Calculated properties

Within HISS, an Au substitutional on Pt in A15 Ti3Pt (1 in 8) (remark: doubtful: the cell isn't fully relaxed) is found to have an average DOS within approximately ±0.4 eV of the Fermi level of 0.752 states/eV per atom.